Task: estimate the HSE06 result for Ag1 Cu2 Sb1 Te4 (C2/m) (remark: doubtful: the cell and its end members may not have kept one structure).
Answer: energy of mixing ΔE_mix (reference states: Ag3SbTe4 and Cu3SbTe4, both in space group C2/m) 2.921 meV atom⁻¹